Computed values

formula; symmetry; functional; bandwidth of hyperbolic dispersion [eV]; C*; CIELAB lightness; a* (+ red, − green); yellowness (b*); minimum plasma frequency over polarization directions [eV]
PdIn2; Fm-3m; DFT (r2SCAN); 0.00; 16; 81; 14; -7; 8.20
SrIn2C4; P6/mmm, hexagonal; r2SCAN+rVV10; 0.00; 10; 77; -6; -8; 1.44
Ca3Au5P4; R-3m, rhombohedral; r2SCAN+rVV10; 0.12; 5; 71; -4; 4; 0.10
RbCd4Bi2As; R-3m, rhombohedral; r2SCAN+rVV10; 0.00; 6; 70; 0.00; -6; 0.70